amorphous InGaZnO₄ quenched at 3 K/ps, O atom (bonded to 1 In, 1 Ga and 1 Zn at 1.83 to 2.07 Å), defect-free, quenched sample 8 by HSE06 on r2SCAN geometries (remark: such values missed their lab check; a learned potential made the glass; the sign means little, as η is near 1) -> quadrupole coupling C_Q of ¹⁷O -3.13 MHz